1. CaMgYZn (F-43m, No. 216), (110) surface plane, 5.2 Å thick layer: r²SCAN mean distance to the nearest neighbour 2.946 Å, distance between the film's outermost nuclei 3.524 Å, shortest distance between two atoms 2.848 Å
2. IrRh3 (Pm-3m, No. 221), (111) surface plane, 4.4 Å thick layer: PBEsol+DMFT largest lasting moment of a d shell in the paramagnet 0.198 μB, largest instantaneous moment of a d shell 1.328 μB, mass enhancement of the quasiparticles 1.229
3. LaHfGe3 (P6_3/mmc, No. 194), (11-20) surface plane, 6.4 Å thick layer: r²SCAN calculated band gap 0.0 eV
4. VRu3 (P6_3/mmc, No. 194), (10-10) surface plane, 14.0 Å thick layer: PBEsol work function 4.8 eV
5. PtAu3 (R-3m, No. 166), (11-20) surface plane, 5.7 Å thick layer: HSE06 work function 5.0 eV
6. Ru3PtAl4 (Pmmm, No. 47): OFR2 density of states within about 0.4 eV of the Fermi level 0.528 states/eV per atom
7. Ga3AlN4 (R3m, No. 160), (11-20) surface plane, 7.9 Å thick layer: LDA electron affinity 4.3 eV
8. HfZrCTe (P63mc), neutral Te-on-Hf antisite, 32-atom cell: optB88-vdW density of states within about 0.4 eV of the Fermi level 0.290 states/eV per atom
9. Y2BiSbO8 (Cmmm, No. 65), (010) surface plane, 10.8 Å thick layer: HSE06 calculated smallest direct gap 1.940 eV
10. NbMoRuC (P-6m2, No. 187), substitutional tantalum impurity at the niobium site (Ta_Nb), 1/8 substitution: r²SCAN lattice constant a 3.025 Å, lattice constant c 13.44 Å, mean distance from the doped site to its 3 nearest neighbours 2.154 Å, change in volume per atom -0.022 %
11. Ta3WMo4 (P4/mmm, No. 123), neutral tantalum antisite on the molybdenum site (Ta_Mo) (8-fold site), 32 atoms/cell: r²SCAN mean outward shift of the defect site's first shell of neighbours 0.029 Å, largest shift of a host atom 0.029 Å
12. GaAlNP (Pmc21), (110) surface, 6.1 Å film: PBEsol surface energy 0.8 J/m2
13. Li6Nb2PO6 (P1, No. 1), dopants on mutually distant sites: WC calculated gap between filled and empty levels 0.226 eV
14. zinc-blende ZnPo, (110) surface plane, 20.0 Å thick layer: HSE06 surface energy 0.2 J/m2
15. Pt2Co2SiGe (P4mm), Ni substituting for Co, 25% Ni: r²SCAN+rVV10 (remark: doubtful) net spin moment of the cell 0.124 μB, largest spin moment on one atom 0.059 μB
16. YRu2Ge2 (I4/mmm, No. 139), (100) surface plane, 6.3 Å thick layer: r²SCAN density of states within about 0.2 eV of the Fermi level 0.666 states/eV per atom
17. LaAsP (P21/c): HSE06 calculated smallest direct gap 1.306 eV
18. Cu2ZnGeTe4 (I-42m), Mg substituting for Cu, 1 in 8: PBEsol substitution energy -0.9 eV
19. Y4PtZn2Al (R-3m, No. 166): r²SCAN formation energy -0.7 eV/atom
20. LiCaGaN2 (P2_1/c, No. 14), (010) surface plane, 3.4 Å thick layer: HSE06 mean distance to the nearest neighbour 1.952 Å, distance between the film's outermost nuclei 2.396 Å, shortest distance between two atoms 1.837 Å
21. Zr2I4BrCl (Pm, No. 6): OFR2 (remark: doubtful: it includes the strain energy of another functional's geometry) energy of mixing from ZrI2Cl and ZrI2Br in the Amm2 structure 0.093 meV/atom
22. Ge3As2P (C2/m, No. 12), sheet, 1L: r²SCAN+D3(BJ) ionization potential 5.7 eV
23. CsRbC2 (Pnma, No. 62): HSE06 calculated widest gap near the Fermi level 4.658 eV, calculated gap between filled and empty levels 4.658 eV
24. Ti2As, (001) film, about 14 Å thick, with Zr for the outermost Ti: PBEsol mean distance to the nearest neighbour 2.606 Å, height between the outermost atoms 12.23 Å, distance from a replaced site to the nearest atom of the rest of the film 2.655 Å